Calculated properties

Compound & System & Theory & Remark & Energy of the transition state relative to the gas-phase reactant [eV] \\
\hline
conversion of one adsorbed Si$_{2}$H$_{6}$ to 2 adsorbed SiH$_{3}$ species on the molybdenum (110) surface precovered by N(CH$_{3}$)$_{2}$ at an areal density of 4.5 per nm² & cell cross-section 1.12 nm^2 & rev-vdW-DF2 & this method missed its lab check on clean surfaces' barriers; only an estimate, as no saddle converged & 0.52 \\
Al(Me-amd)I2* → AlI$_{2}$* + Me-amd* on Al/Ir-terminated IrAl(110) & Me-amd: N,N'-dimethylacetamidinate & rev-vdW-DF2 & this method missed its lab check & -2.31 \\